* Sc2Si5Sb3 [Cmcm]: r2SCAN+rVV10 cell volume per atom 23.7 Å^3/atom
* MgSc2TaS6 [C2/m]: r2SCAN+rVV10 volumetric mass density 4.03 g/cm3, energy above the lowest-energy combination of other phases 29 meV/atom, cohesive energy of the solid 5.49 eV atom⁻¹, density of states at the Fermi energy 0.07 per eV per atom